Q: What does WC give for CsBeAs [C2/m]?
A: The E_f is -0.44 eV per atom.

Task: estimate the DFT-LDA result for ordered Mg0.4Cd0.6S0.8Te0.2 [R3m] (remark: doubtful: the gap is so narrow that the bands may be inverted).
Answer: hole eff. mass (directional harmonic avg.) 0.373 m_0

Q: What does PET-OMat-S (machine-learned potential) give for GaPTe2 [R-3m] (remark: without LO-TO splitting)?
A: The highest optical phonon frequency at Γ is 200 cm⁻¹.

Task: estimate the r2SCAN50+SOC result for Hf2PtS6 [P-3m1] (+2% uniaxial strain along [11-20], other dimensions held).
Answer: calculated direct gap Eg,dir 4.532 eV

Task: estimate the DFT (PBEsol) result for MnCo4Pd [P2/m].
Answer: isotropic aggregate VP 5.750 km/s, vt (polycrystal) 3.092 km/s and Debye temperature ΘD from the average sound velocity 454.3 K

Q: What does HSE06 hybrid DFT give for TaVSiC3 [P3m1]?
A: The N(E) within ~0.2 eV of EF is 0.227 states/eV per atom, the modulus of rigidity (Hill average) is 93.98 GPa, the modulus of elasticity (Hill average) is 247.3 GPa, the c11 is 404.1 GPa, the c12 is 149.5 GPa and the c13 is 122.7 GPa.

Task: estimate the rMS-RPBEl result for V4NiPd [Cmmm] (+3% biaxial strain in the (001) plane).
Answer: N(E) within ~0.2 eV of EF 1.094 states/eV per atom

Q: What does HSE06 hybrid DFT give for AuCuGa2Te4 [I-42m]?
A: The E_f is -0.36 eV per atom.